Within ωB97M-V//ωB97X-D3(BJ), the homogeneous gas-phase protolytic reaction between WH₃(O)F and H₂ producing WH₄(O) and HF (remark: this method missed its lab check on transition metals' reaction enthalpies) is found to have a reaction enthalpy at 298 K of 185.6 kJ/mol, a Gibbs energy of reaction at 100 °C and 1 bar of 175.7 kJ/mol, a Gibbs energy of reaction at 200 °C and 1 bar of 173.2 kJ/mol, a Gibbs energy of reaction at 300 °C and 1 bar of 170.9 kJ/mol and a Gibbs energy of reaction at 400 °C and 1 bar of 168.7 kJ/mol.
the gas-phase protolysis BBr3 + CH3CH(CH3)OH → BBr2OCH(CH3)2 + HBr was studied in PBE0-D3(BJ)//ωB97X-D3(BJ), where its reaction enthalpy at 298 K equals -78.5 kJ/mol.
the gas-phase oxidative addition of HI to Pt(CH₃)₂(CO) to form PtH(CH₃)₂I(CO) was studied in PBE0-D3(BJ)//ωB97X-D3(BJ) (remark: the same calculation in ωB97M-V missed its lab check on transition metals' reaction enthalpies; a species has a lower, rearranged form), where its reaction enthalpy at 298 K equals -80.9 kJ/mol.
the vapor-phase conversion of In(CH₃)₃ and TiCl₄ into In(CH₃)₂Cl and Ti(CH₃)Cl₃ by exchange of ligands was studied in PBE0-D3(BJ)//ωB97X-D3(BJ) (remark: not checked against measurements), where its reaction enthalpy at 298 K equals -8.2 kJ/mol.
the homogeneous gas-phase protolytic reaction between RhH(CO)₄ and CH₃SH producing Rh(CH₃S)(CO)₄ and H₂ was studied in CCSD(T)//ωB97X-D3(BJ) (remark: the same calculation in ωB97M-V missed its lab check on transition metals' reaction enthalpies), where its reaction enthalpy at 298 K equals 12.5 kJ/mol.
Within r2SCAN-D4//ωB97X-D3(BJ), the gas-phase ligand exchange Sn(CH3)4 + SiCl(CH3)3 → Sn(CH3)3Cl + Si(CH3)4 (remark: not checked against measurements) is found to have a reaction enthalpy at 298 K of -19.0 kJ/mol.
the gas-phase insertion SiH(CH3)3 + SiCl2 → CH3SiH(CH3)SiCl2CH3 was studied in PW6B95-D3(BJ)//ωB97X-D3(BJ), where its reaction enthalpy at 298 K equals -151.8 kJ/mol.
the gas-phase ligand exchange PtH3F3 + AlH3 → PtH4F2 + AlH2F was studied in CCSD(T)//ωB97X-D3(BJ) (remark: not checked against measurements; a species has a lower, rearranged form; strong spin-orbit coupling is left out; a species is a high-lying triplet, not what would really form), where its reaction enthalpy at 298 K equals -305.9 kJ/mol.
the gas-phase ligand exchange Al(CH3)2Cl + TiCl4 → Al(CH3)Cl2 + Ti(CH3)Cl3 was studied in PW6B95-D3(BJ)//ωB97X-D3(BJ) (remark: not checked against measurements), where its reaction enthalpy at 298 K equals 0.3 kJ/mol.
Within PW6B95-D3(BJ)//ωB97X-D3(BJ), the gas-phase oxidative addition of CH₃CH₂I to RuCl₂(CO)₂ to form Ru(C₂H₅)Cl₂I(CO)₂ (remark: the same calculation in ωB97M-V missed its lab check on transition metals' reaction enthalpies; a species has a lower, rearranged form) is found to have a reaction enthalpy at 298 K of -8.2 kJ/mol.
Within r2SCAN-D4//ωB97X-D3(BJ), the gas-phase ligand exchange Mo((CH3)3CN)2(N(CH3)2)2 + SiH(CH3)3 → MoH((CH3)3CN)2(N(CH3)2) + Si(CH3)3(N(CH3)2) (remark: not checked against measurements) is found to have a reaction enthalpy at 298 K of 7.4 kJ/mol.
the insertion MoI₄(g) + SiF₂(g) → Mo(SiF₂I)I₃(g) was studied in PW6B95-D3(BJ)//ωB97X-D3(BJ) (remark: the same calculation in ωB97M-V missed its lab check on transition metals' reaction enthalpies), where its reaction enthalpy at 298 K equals -116.9 kJ/mol.
Within r2SCAN-D4//ωB97X-D3(BJ), the homogeneous gas-phase protolytic reaction between RhF₆ and CH₃SH producing Rh(CH₃S)F₅ and HF (remark: the same calculation in ωB97M-V missed its lab check on transition metals' reaction enthalpies; spin-contaminated; a ground state's spin is unsure; a species has a lower, rearranged form) is found to have a reaction enthalpy at 298 K of -149.9 kJ/mol.
Within PBE0-D3(BJ)//ωB97X-D3(BJ), the gas-phase protolysis Co(acac)2 + (CH3)3CNH2 → Co((CH3)3CNH)(acac) + Hacac (Hacac: acetylacetone (enol), acac: acetylacetonate) (remark: the same calculation in ωB97M-V missed its lab check on transition metals' reaction enthalpies) is found to have a reaction enthalpy at 298 K of 141.6 kJ/mol.
the homogeneous gas-phase protolytic reaction between RuH₂Cl₂ and H₂ producing RuH₃Cl and HCl was studied in PBE0-D3(BJ)//ωB97X-D3(BJ) (remark: the same calculation in ωB97M-V missed its lab check on transition metals' reaction enthalpies; a species has a lower, rearranged form; a species is a high-lying singlet, not what would really form), where its reaction enthalpy at 298 K equals 112.8 kJ/mol.
Within r2SCAN-D4//ωB97X-D3(BJ), the gas-phase oxidative addition Ru(CH3)Cp(CO) + H2O → RuH(CH3)Cp(OH)(CO) (remark: the same calculation in ωB97M-V missed its lab check on transition metals' reaction enthalpies; the path may end in a higher isomer of the product) is found to have a reaction enthalpy at 298 K of -13.0 kJ/mol.
Within CCSD(T)//ωB97X-D3(BJ), the homogeneous gas-phase protolytic reaction between Zr(NH₂)₃Cl and NH₃ producing Zr(NH₂)₄ and HCl (remark: the same calculation in ωB97M-V missed its lab check on transition metals' reaction enthalpies) is found to have a reaction enthalpy at 298 K of 110.7 kJ/mol.
the gas-phase abstraction Sc(MeCp)3 + CH3 → Sc(cyclo[C(CH2)CHCHCHCH])(MeCp)2 + CH4 was studied in PW6B95-D3(BJ)//ωB97X-D3(BJ) (remark: the same calculation in ωB97M-V missed its lab check on transition metals' reaction enthalpies), where its reaction enthalpy at 298 K equals -93.1 kJ/mol.
Within PBE0-D3(BJ)//ωB97X-D3(BJ), the vapor-phase conversion of Si(OCH₃)₄ and AlCl₃ into SiCl(OCH₃)₃ and Al(CH₃O)Cl₂ by exchange of ligands (remark: not checked against measurements) is found to have a reaction enthalpy at 298 K of 23.8 kJ/mol.
Within CCSD(T)//ωB97X-D3(BJ), the vapor-phase conversion of HfI₄ and Al(C₂H₅)₃ into Hf(C₂H₅)I₃ and Al(C₂H₅)₂I by exchange of ligands (remark: not checked against measurements) is found to have a reaction enthalpy at 298 K of 5.0 kJ/mol.
the gas-phase addition MoO2(acac)2 + SiH2Cl2 → MoO(SiH2ClO)(acac)2Cl (acac: acetylacetonate) was studied in ωB97M-V//ωB97X-D3(BJ) (ωB97X-V for some structures) (remark: not checked against measurements), where its reaction enthalpy at 298 K equals -5.3 kJ/mol, its Gibbs energy of reaction at 100 °C and 1 bar equals 60.7 kJ/mol, its Gibbs energy of reaction at 200 °C and 1 bar equals 79.3 kJ/mol, its Gibbs energy of reaction at 300 °C and 1 bar equals 97.9 kJ/mol and its Gibbs energy of reaction at 400 °C and 1 bar equals 116.4 kJ/mol.
Within PBE0-D3(BJ)//ωB97X-D3(BJ), the gas-phase ligand exchange YCl3 + SiH2I2 → YCl2I + SiH2ClI (remark: not checked against measurements) is found to have a reaction enthalpy at 298 K of -3.8 kJ/mol.
the gas-phase ligand exchange TaHF4 + SiH4 → TaH2F3 + SiH3F was studied in PBE0-D3(BJ)//ωB97X-D3(BJ) (remark: not checked against measurements), where its reaction enthalpy at 298 K equals 64.9 kJ/mol.
Within PW6B95-D3(BJ)//ωB97X-D3(BJ), the gas-phase protonolysis Ir(hfac)(CO)₂ + HI → IrI(CO)₂ + Hhfac (Hhfac: hexafluoroacetylacetone (enol), hfac: hexafluoroacetylacetonate) (remark: the same calculation in ωB97M-V missed its lab check on transition metals' reaction enthalpies) is found to have a reaction enthalpy at 298 K of 62.3 kJ/mol.